Simulation summary

CMoNNb (space group Pmm2) was studied in DFT-PBEsol, where its formation energy equals -0.73 eV per atom.
O7Pd3Zn (space group R-3) was studied in DFT-r2SCAN, where its density equals 6.42 g/cm³, its energy above competing phases equals 37 meV/atom and its cohesive energy equals 3.73 eV/atom.
alpha-aluminum arsenate was studied in DFT-r2SCAN, where its lattice thermal conductivity along a at 300 K by the Boltzmann equation in r2SCAN equals 3.38 W/(m K), its lattice thermal conductivity along b at 300 K by the Boltzmann equation in r2SCAN equals 3.38 W/(m K), its lattice thermal conductivity along c at 300 K by the Boltzmann equation in r2SCAN equals 7.34 W/(m K), its free path beyond which half of the heat is carried at 300 K by the Boltzmann equation in r2SCAN equals 29.7 nm, its mean lattice thermal conductivity with one isotope of each element at 300 K by the Boltzmann equation in r2SCAN equals 4.70 W/(m K) and its share of the heat-carrying phonons' scattering that is by four-phonon collisions at 300 K by the Boltzmann equation in r2SCAN equals 27.0 %.
Within r²SCAN+U, with HSE06's ε∞, MnTiGeO5 (space group Pnma) is found to have a static dielectric constant of 12.1.